With r²SCAN, we obtain for Be on Hf's site in monoclinic HfO2 (P21/c) (net spin 0 μB at charge 0 and 1 μB at charge -1, in a metastable form at charge -1) (remark: it has rearranged away from the named sites; the same atoms are lower as another defect; one charge is never the lowest (negative U); from an extrapolated curve; such values missed their lab check) a ΔE_rel at q = 0, initial geometry q = -1 of 2.05 eV.